Computed values

1. Janus SnSSe, +1% biaxial strain in the (0001) plane: PBE0 calculated minimum vertical band gap 2.329 eV